Simulation summary

PdSi2Se5 [Pm, monoclinic]
functional: optB86b-vdW
energy of formation: -0.3 eV/atom